DFT results

Crystal	Symmetry	System	Functional	Remark	Result
ordered Hf0.25Zr0.5Ti1.25N	Pmm2, orthorhombic	Nb(Ti) (site 4 of 4), substitution level 1/15	DFT-r2SCAN	-	DOS within ~0.4 eV of EF 0.472 states/eV per atom
Ti4O5	I4/m, tetragonal	Ta(Ti), doped with 6.25% tantalum	DFT-PBEsol	-	DOS within ~0.4 eV of EF 0.461 states/eV per atom
perovskite LaTiO3	Pnma, orthorhombic	-	BEEF-vdW	-	DOS within ~0.4 eV of EF 0.549 states/eV per atom
AuSnSb	F-43m, cubic	-	optB88-vdW	doubtful	DOS within ~0.4 eV of EF 0.515 states/eV per atom
Zn7Al	P-6m2, hexagonal	Cd(Zn) (site 3 of 3), substitution level 1/21	HISS	-	DOS within ~0.4 eV of EF 0.169 states/eV per atom
CoCu2Al4	R-3m, rhombohedral	-	SCAN+rVV10	-	DOS within ~0.4 eV of EF 0.384 states/eV per atom; spin polarization ratio near the Fermi energy -19.88 %; maximum local spin moment 0.986 μ_B
Sc4FeRh3	I4/mmm, tetragonal	-	DFT-r2SCAN	-	DOS within ~0.4 eV of EF 0.401 states/eV per atom
Zr2PdSb3	P-4m2, tetragonal	V(Sb)[0] (5-fold site), supercell of 24 atoms	DFT-PBEsol	-	DOS within ~0.4 eV of EF 0.601 states/eV per atom